DFT results

According to HSE06+D3, GeSi17C18 in Pm has a calculated band gap of 3.11 eV. At the r2SCAN level, Pt23OsCo24 in Cmmm shows a calculated band gap of 0.00 eV. According to r2SCAN, Ga2TaSbO8 in Pc has a calculated band gap of 2.92 eV. According to HSE06, AlAg5S4 in I-4 has a calculated band gap of 1.46 eV. At the HSE06 level, YZr2VO8 in I-4 shows a calculated band gap of 3.76 eV. According to HSE06, ordered ScGa0.5Al0.5O3 in P2_1/c has a calculated band gap of 6.67 eV. At the HSE06 level, 2H-NbLiS2 in P6_3/mmc shows a calculated band gap of 1.14 eV. At the r2SCAN level, Cd3Pt5Mn2 in P4/mmm shows a calculated band gap of 0.00 eV. At the r2SCAN level, ordered Rb0.5K0.5Pd2 in F-43m shows a calculated band gap of 0.00 eV. At the HSE06 level, Ta4IrRhIn2Bi8O28 in P1 shows a calculated band gap of 2.30 eV. At the HSE06 level, Zr4Sr4O11 in Pm shows a calculated band gap of 0.74 eV. According to HSE06, MoCu2Te4 in I-43m has a calculated band gap of 0.84 eV. According to LDA, Zn6Sc5N9 in R-3m has a calculated band gap of 0.07 eV. At the r2SCAN level, TiGaO3F in P4/m shows a calculated band gap of 3.40 eV. According to r²SCAN+rVV10, Al2Rb3AsSe3 in Pnma has a calculated band gap of 2.19 eV. At the HSE06 level, AlIn2Mg4CuAgLiS10 in P1 shows a calculated band gap of 2.69 eV.